1. hexagonal Zn3Ni2PtZr3 (P-62m): PBEsol+DMFT largest lasting moment of a d shell in the paramagnet 0.039 μB, largest instantaneous moment of a d shell 1.025 μB, mass enhancement of the quasiparticles 1.049
2. V3Zn6Al2Ga (C2/m), -0.75% biaxial strain in the (001) plane: PBEsol+DMFT largest lasting moment of a d shell in the paramagnet 0.320 μB, largest instantaneous moment of a d shell 1.954 μB, mass enhancement of the quasiparticles 1.332
3. hexagonal Ti4C2GeAl (P-6m2): PBEsol+DMFT largest lasting moment of a d shell in the paramagnet 0.074 μB, largest instantaneous moment of a d shell 1.563 μB, mass enhancement of the quasiparticles 1.103
4. tetragonal AlFeLa2O6 (I4/m), +3% biaxial strain parallel to (001), zero out-of-plane strain: PBEsol+DMFT (remark: not the ground state) largest lasting moment of a d shell in the paramagnet 4.703 μB, largest instantaneous moment of a d shell 4.730 μB